Calculated properties

According to LAK, Zr4HfWPd2Si8 [Cm] (remark: doubtful: it includes the strain energy of another functional's geometry) has a formation energy per atom of -0.45 eV atom⁻¹.

At the SOGGA level, the (11-20) surface of Ru3Rh3Co [R3m] (6.6 Å film) shows a DOS near EF (about ±0.2 eV) of 1.395 states/eV per atom, a spin polarisation of the electronic states near the Fermi level of -5.87 % and a largest atomic spin magnetic moment of 1.949 μ_B.

At the HSE level, Be2Ru (10-10) [P63/mmc] (3.7 Å thick film) shows a calculated electronic band gap of 0.00 eV. Measurements on bulk Be2Ru (phase not stated) find a band gap of 0 eV (a metal, no gap).

According to HISS, the (10-11) surface of YNi6Ge6 [P6/mmm] (7.7 Å film) has a calculated electronic band gap of 0.00 eV.

At the HSEsol level, VNi3 [P63/mmc] shows a calculated electronic band gap of 0.00 eV.

At the GGA-PBEsol level, Zr2CuGe4 (001) [Cmcm] (3.8 Å thick film) shows a surface energy of 1.57 J m-2.

According to GGA-PBEsol, a (10-10)-oriented slab of SrPtZn (≈12-Å-thick layer, indices in the ordered crystal's lattice basis) has a work function Φ of 2.42 eV.

At the r²SCAN level, La3Ni2Ge2 (100) [Immm] (10.6 Å thick film) shows a work function Φ of 3.13 eV.

According to r²SCAN, a substitutional Cu impurity at the Pd site (site 1 of 3) in ordered LaPd2Ga1.5Al0.5 [C222] (1 in every 12 substituted) has a DOS near EF (about ±0.4 eV) of 0.630 states/eV per atom.

According to vdW-DF2, Ti5Al2CN2 [R-3m] has a DOS near EF (about ±0.4 eV) of 0.466 states/eV per atom.

At the HSE03 level, alpha-Ti3AlC2 shows a DOS near EF (about ±0.4 eV) of 0.254 states/eV per atom.

According to v2-sregTM, a substitutional In impurity at the Mg site (site 2 of 5) in Mg15Bi [P-6m2] (1 in every 30 substituted) has a DOS near EF (about ±0.4 eV) of 0.433 states/eV per atom.

At the r²SCAN level, Mn substituting for Ta in HfTaNb6 [Amm2] (25% Mn) shows a lattice constant a of 4.639 angstrom, a b lattice parameter of 6.685 angstrom, a cell parameter along the c axis of 9.411 angstrom, a ⟨d⟩ from the doped site to its 14 NNs of 3.009 angstrom and a relative change in mean atomic volume of -1.449 %.

According to GGA-PBEsol, Ga2SbS4 (100) [I4/m] (14.4 Å thick film) has a surface energy of 0.22 J m-2.

According to HSE, Pt2Au2Cu3 (001) [P-1] (12.3 Å thick film) (remark: doubtful: it includes the strain energy of another functional's geometry) has a surface energy of 1.48 J m-2.

At the MACE-MPA-0+D3(BJ) (machine-learned potential) level, a substitutional As impurity at the Sn site in antiperovskite Ca3SnO (1 in every 8 substituted) shows a substitutional energy of -0.27 eV.